DFT results

Q: What does RPBE give for diffusion of the interstitial C along the Σ5 (310)[001] symmetric tilt grain boundary in fluorite CoSi2 (remark: not checked against measurements; the defect's lowest form includes an antisite, and might come apart; some host atoms leave their sites in the lowest form)?
A: The segregation energy from the same defect in bulk CoSi2 (negative if bound) is -1.20 eV.